Calculated properties

With B3LYP-D4/C-PCM, we obtain for Si–N bond cleavage in Si(CH₂SiH₃)(OH)₂-NHSiH₃ (a cluster model of SiCN) by H₂PO₄⁻ in aqueous solution (3 further explicit waters, etchant at 1 mol/L, associative path) (remark: this method missed its lab check; ωB97M-V's Si-N barriers are far below those from measured etch rates) a Gibbs energy rise at 25 °C (between the two points that set ωB97M-V's barrier) of 55.1 kJ/mol. Calculations on the oxidation of the Ge–H bond in the Ge cluster model Ge(GeH₃)F₂-H by peracetic acid in aqueous solution (3 further explicit waters, etchant at 1 mol/L, multistep oxidation) with B3LYP-D4/C-PCM (remark: this method missed its lab check; ωB97M-V's barriers for Ge and SiGe are far above those from measured etch rates) yield a Gibbs energy rise at 25 °C (between the two points that set ωB97M-V's barrier) of 101.2 kJ/mol. Calculations on the aqueous cleavage of the Si-Ge bond of SiH-Ge at a corner of a ten-atom cage cut from silicon and capped with H, as on a (111) face, with Si elsewhere (a cluster model of SiGe) by HF (3 further explicit waters, etchant at 1 mol/L, associative path) with B3LYP-D4/C-PCM (remark: this method missed its lab check; rough, as its top isn't a saddle; ωB97M-V's barriers for Ge and SiGe are far above those from measured etch rates) yield a Gibbs energy rise at 25 °C (between the two points that set ωB97M-V's barrier) of 133.4 kJ/mol. Calculations on aqueous H₃PO₄ attack breaking the Si-O bond of Si(CH₂OH)(OH)₂-OSiH₃ (cluster model of a low-k dielectric film or a silane monolayer) (3 further explicit waters, etchant at 1 mol/L, associative path) with B3LYP-D4/C-PCM (remark: this method missed its lab check) yield a Gibbs energy rise at 25 °C (between the two points that set ωB97M-V's barrier) of 65.4 kJ/mol.